formula; symmetry; theory; valence-band spin splitting [meV]; valence-band spin-splitting coefficient α [eV Å]; spin splitting of the conduction band [meV]; CB spin-splitting coefficient α [eV Å]
C12H26N8O10Pt; P-1, #2; r2SCAN + spin-orbit coupling; 0.00; 0.00; 0.00; 0.00